Simulation summary

At the SCAN+rVV10 level, O₆TeW [R3̄, No. 148] (remark: doubtful: it includes the strain energy of another functional's geometry) shows a mixing energy relative to TeO₃ and WO₃ in the R3̄c structure of 3.369 meV per atom.